Simulation summary

Compound	Space group	System	Functional	Remark	Formation enthalpy [eV]
Sn3GeSi2	I-4m2	neutral point defect V_Sn (next to 4 Si), 30-atom cell, from the pure elements	HSE06	doubtful: it includes the strain energy of another functional's geometry	2.8
Rh2PdSb	I4/mmm	neutral point defect V_Pd, 32-atom cell, from the pure elements	r²SCAN	-	0.2
Zr5Sb3P	P63/mcm	neutral point defect V_P, 36-atom cell, from the pure elements	r2SCAN+SOC	doubtful: it includes the strain energy of another functional's geometry	1.6
Sr2ZnO3	Immm	neutral point defect V_Zn, 30-atom cell, from the pure elements	r²SCAN	-	3.6
MgScPd4Sn2	R-3m	neutral point defect V_Mg, 32-atom cell, from the pure elements	r2SCAN+SOC	doubtful: it includes the strain energy of another functional's geometry	1.8
MgSn2	R32	neutral Sn vacancy (next to 6 Mg and 6 Sn), 24-atom cell, Sn-rich	r²SCAN	doubtful: it includes the strain energy of another functional's geometry	0.1
WSSe	Pmma	neutral W vacancy (next to 4 S and 2 Se), 24-atom cell, from the pure elements	PET-OMat-S+D3(BJ) (machine-learned potential)	-	5.6
Y4As3Te	P63/mmc	neutral point defect V_As (site 1 of 2), 48-atom cell, from the pure elements	HSE06	doubtful: it includes the strain energy of another functional's geometry	4.0
Ga2NAs	Pm	neutral point defect V_Ga (site 3 of 6), 24-atom cell, from the pure elements	LDA	doubtful: it includes the strain energy of another functional's geometry	1.8
SrIrSi	P4/nmm	neutral point defect V_Sr, 24-atom cell, from the pure elements	HSE06	doubtful: it includes the strain energy of another functional's geometry	2.6
AuSn2Sb	R-3m	neutral point defect Sb_Au, 28-atom cell, from the pure elements	r²SCAN	doubtful	0.3
Mg3MnO4	Cmmm	neutral point defect V_Mg (site 2 of 2), 32-atom cell, from the pure elements	HSE06	doubtful: it includes the strain energy of another functional's geometry	4.8
RhAu2Bi4	C2/m	neutral point defect V_Rh, 28-atom cell, from the pure elements	HSE06	doubtful: it includes the strain energy of another functional's geometry	0.9
Zr3Ta3Al2C4	P3m1	neutral Zr vacancy (site 3 of 3), 36-atom cell, from the pure elements	r²SCAN	-	5.8
Ge5S2Se2Te	Cm	neutral point defect V_Ge (site 5 of 5), 30-atom cell, from the pure elements	rev-vdW-DF2	doubtful: it includes the strain energy of another functional's geometry	0.6
ScPt12Sn3	P4/mmm	neutral point defect V_Sn (site 2 of 2), 32-atom cell, from the pure elements	HSE06	doubtful: it includes the strain energy of another functional's geometry	3.3
MnCuZn6	P4/mmm	neutral point defect V_Cu, 32-atom cell, from the pure elements	r²SCAN	-	0.6
V3N2	R-3c	neutral point defect v_V, 40-atom cell, V-rich	HSE06	doubtful: it includes the strain energy of another functional's geometry	2.3
Ga4AsSb3	Cm	neutral point defect V_As (site 1 of 2), 32-atom cell, from the pure elements	LDA	doubtful: it includes the strain energy of another functional's geometry	3.0
Nb4GaC2	R-3m	neutral point defect Ga_C, 28-atom cell, from the pure elements	r2SCAN+SOC	-	5.0
NbPd6Cu	P4/mmm	neutral point defect Cu_Pd (next to 4 Cu and 8 Pd), 32-atom cell, from the pure elements	GGA-PBEsol	-	0.1
PdAu2In	I-4m2	neutral Pd-on-In antisite, 32-atom cell, from the pure elements	HSE06	doubtful: it includes the strain energy of another functional's geometry	0.4
Mg2CuAs2O8	P-1	neutral point defect V_Mg, 26-atom cell, from the pure elements	r2SCAN+rVV10	doubtful: it includes the strain energy of another functional's geometry	9.0
Sc5Ir6Sn	C2/m	neutral B interstitial, 24-atom cell, from the pure elements	r2SCAN+SOC	doubtful: it includes the strain energy of another functional's geometry	1.9